First-principles data

Q: What does PBEsol give for Li5HF4 (space group C2/m, No. 12)?
A: The volume is 8.1 Å³/atom.